Simulation summary

With DD-r²SCAN, we obtain for a P-on-Al substitution (P_Al) in AlN (net magnetization 0 μB (q = 0), 1 μB (q = -1)) (remark: one charge is never the lowest (negative U); such values missed their lab check) an energy released on relaxing charge state 0 from the equilibrium geometry of charge state -1 to its own of 2.06 eV, an electron–phonon coupling strength (Huang–Rhys factor) in charge state 0, from the geometry of charge state -1 of 31, an accepting-mode phonon energy ħΩ for charge state 0, along the 0/-1 configuration coordinate of 63 meV, an energy released on relaxing charge state -1 from the equilibrium geometry of charge state 0 to its own of 1.72 eV, an electron–phonon coupling strength (Huang–Rhys factor) in charge state -1, from the geometry of charge state 0 of 41 and an accepting-mode phonon energy ħΩ for charge state -1, along the 0/-1 configuration coordinate of 38 meV.
With r²SCAN, we obtain for an As-on-O substitution (As_O) in m-ZrO2 (O sublattice position coordinated by 4 Zr atoms, mean separation 2.21 Å, total spin magnetization 0 μB (charge state +3), 1 μB (charge state +2), metastable state of the +2 defect) (remark: it has rearranged away from the named sites; one charge is never the lowest (negative U); such values missed their lab check) an energy released on relaxing charge state +3 from the equilibrium geometry of charge state +2 to its own of 0.79 eV, an electron–phonon coupling strength (Huang–Rhys factor) in charge state +3, from the geometry of charge state +2 of 16, an accepting-mode phonon energy ħΩ for charge state +3, along the +3/+2 configuration coordinate of 40 meV and an accepting-mode phonon energy ħΩ for charge state +2, along the +3/+2 configuration coordinate of 34 meV.
Calculations on the P-B pair (P_Si–B_Si) in α-quartz SiO2 (net magnetization 0 μB (q = 0), 1 μB (q = -1), metastable geometry for q = 0) with DD-r²SCAN (remark: one charge is never the lowest (negative U); from an extrapolated curve; such values missed their lab check) yield an energy released on relaxing charge state -1 from the equilibrium geometry of charge state 0 to its own of 4.51 eV and an electron–phonon coupling strength (Huang–Rhys factor) in charge state -1, from the geometry of charge state 0 of 96.
Calculations on a La-on-W substitution (La_W) in 2H-WSe2 (P63/mmc) with HSE (remark: the carriers may be the host's own; not converged with the cell's size; unreliable, as a larger cell changes the relaxation energy greatly; not checked against measurements) yield a relaxation energy for electron capture in charge state 0 of 0.09 eV.
Calculations on the F-Ba pair (F_O–Ba_Hf) in monoclinic HfO2 (P21/c) (3-fold Hf-coordinated O site, mean distance 2.08 Å, total magnetic moment 1 μB for q = 0 and 0 μB for q = -1) with HISS (remark: one charge is never the lowest (negative U); such values missed their lab check) yield an energy released on relaxing charge state 0 from the equilibrium geometry of charge state -1 to its own of 1.39 eV, an electron–phonon coupling strength (Huang–Rhys factor) in charge state 0, from the geometry of charge state -1 of 55, an accepting-mode phonon energy ħΩ for charge state 0, along the 0/-1 configuration coordinate of 21 meV, an energy released on relaxing charge state -1 from the equilibrium geometry of charge state 0 to its own of 1.79 eV, an electron–phonon coupling strength (Huang–Rhys factor) in charge state -1, from the geometry of charge state 0 of 70 and an accepting-mode phonon energy ħΩ for charge state -1, along the 0/-1 configuration coordinate of 23 meV.
Calculations on Li on Ga's site next to Sc on Ga's site in wurtzite GaN (P63mc) (net spin 2 μB at charge 0 and 1 μB at charge -1) with HSE (remark: the spin is unsure; from an extrapolated curve; such values missed their lab check) yield an energy released on relaxing charge state 0 from the equilibrium geometry of charge state -1 to its own of 0.51 eV and an electron–phonon coupling strength (Huang–Rhys factor) in charge state 0, from the geometry of charge state -1 of 12.
Calculations on a Hf monovacancy (V_Hf) in ordered Hf0.5Zr0.5O2 (Pc) (net magnetization 1 μB (q = -1), 0 μB (q = -2)) with DD-r²SCAN (remark: such values missed their lab check) yield an energy released on relaxing charge state -1 from the equilibrium geometry of charge state -2 to its own of 1.55 eV, an electron–phonon coupling strength (Huang–Rhys factor) in charge state -1, from the geometry of charge state -2 of 37, an accepting-mode phonon energy ħΩ for charge state -1, along the -1/-2 configuration coordinate of 38 meV, an energy released on relaxing charge state -2 from the equilibrium geometry of charge state -1 to its own of 1.62 eV, an electron–phonon coupling strength (Huang–Rhys factor) in charge state -2, from the geometry of charge state -1 of 36 and an accepting-mode phonon energy ħΩ for charge state -2, along the -1/-2 configuration coordinate of 40 meV.
Calculations on a Si-on-La substitution (Si_La) in hexagonal La2O3 (net magnetization 0 μB (q = +1), 1 μB (q = 0)) with HSE (remark: one charge is never the lowest (negative U); depends on the cell's size; from an extrapolated curve; such values missed their lab check) yield an energy released on relaxing charge state 0 from the equilibrium geometry of charge state +1 to its own of 0.89 eV and an electron–phonon coupling strength (Huang–Rhys factor) in charge state 0, from the geometry of charge state +1 of 29.
Calculations on an O monovacancy (V_O) in MgO (net magnetization 0 μB (q = +2), 1 μB (q = +1)) with DD-r²SCAN (remark: such values missed their lab check) yield an energy released on relaxing charge state +2 from the equilibrium geometry of charge state +1 to its own of 1.30 eV, an electron–phonon coupling strength (Huang–Rhys factor) in charge state +2, from the geometry of charge state +1 of 20, an accepting-mode phonon energy ħΩ for charge state +2, along the +2/+1 configuration coordinate of 60 meV, an energy released on relaxing charge state +1 from the equilibrium geometry of charge state +2 to its own of 1.33 eV, an electron–phonon coupling strength (Huang–Rhys factor) in charge state +1, from the geometry of charge state +2 of 20 and an accepting-mode phonon energy ħΩ for charge state +1, along the +2/+1 configuration coordinate of 61 meV.
Calculations on Ag on Ge's site in diamond-cubic Ge (Fd-3m) with DD-RSH-CAM (remark: an unsure finite-size correction; unreliable, as a larger cell changes the relaxation energy greatly; this method missed its lab check on levels) yield a relaxation energy for electron capture in charge state 0 of 0.13 eV.
Calculations on a P-on-Se substitution (P_Se) in ZnSe (net magnetization 0 μB (q = +1), 1 μB (q = 0)) with HISS (remark: such values missed their lab check) yield an energy released on relaxing charge state 0 from the equilibrium geometry of charge state +1 to its own of 2.69 eV.
With HSE, we obtain for Ru in an interstitial position (Ru_i) in 4H-SiC (net magnetization 1 μB (q = -1), 0 μB (q = -2)) (remark: such values missed their lab check) an energy released on relaxing charge state -1 from the equilibrium geometry of charge state -2 to its own of 0.51 eV, an electron–phonon coupling strength (Huang–Rhys factor) in charge state -1, from the geometry of charge state -2 of 17, an accepting-mode phonon energy ħΩ for charge state -1, along the -1/-2 configuration coordinate of 26 meV, an energy released on relaxing charge state -2 from the equilibrium geometry of charge state -1 to its own of 0.58 eV, an electron–phonon coupling strength (Huang–Rhys factor) in charge state -2, from the geometry of charge state -1 of 15 and an accepting-mode phonon energy ħΩ for charge state -2, along the -1/-2 configuration coordinate of 35 meV.